When monolayer GaS in contact with Rh(111) is calculated with r2SCAN+rVV10 with HSE06 band edges (remark: this method failed a lab check: a barrier's change between two contacts, against spectra), the electron barrier is 1.002 eV and the hole barrier is 2.273 eV.
We ran r2SCAN+rVV10 on the YN(100) (Fm-3m)/ZnS(100) (F-43m) interface and found that its work of separation is 1.15 J/m², its shortest distance across is 1.98 Å and its interface dipole is -1.66 eV.
We ran r2SCAN with HSE06 band edges on the InAlAs2(110)/ZrNi2Ga interface (remark: this method failed its lab check) and found that its electron barrier is 0.35 eV and its hole barrier is 1.01 eV.
We ran r2SCAN+rVV10 on the ScF3(100) (Pm-3m)/CoO(100) (Fm-3m) interface and found that its work of separation is 0.34 J/m², its shortest distance across is 2.06 Å and its interface dipole is 0.32 eV.
When C2/m As2Te3(201) on I-42d CuGaTe2(110) is calculated with r2SCAN+rVV10 with HSE06 band edges, the valence offset (film less substrate) is -0.43 eV and the conduction offset (film less substrate) is -0.97 eV.
We ran r2SCAN+rVV10 on the Hf5Te4(100) (I4/m)/PbTiO3(100) (P4mm) interface (remark: this method failed a lab check: work of separation) and found that its work of separation is 0.53 J/m².
When K0.5Ag0.5NbO3/Ba0.5Sr0.5Sn0.25Ti0.75O3 on Ba0.5Sr0.5Sn0.25Ti0.75O3(001) is calculated with a dielectric-dependent hybrid + spin-orbit coupling, the hole barrier from the first layer into the second is 0.315 eV, the calculated first layer's gap is 2.712 eV and the calculated second layer's gap is 3.589 eV.
We ran r2SCAN+rVV10 with HSE06 band edges on the Cr2AlC(0001) (P63/mmc)/Ba2ZnSb2(010) (Ibam) contact (remark: this method failed a lab check: a barrier's change between two metals on one substrate) and found that its electron barrier is 0.08 eV and its hole barrier is 0.53 eV.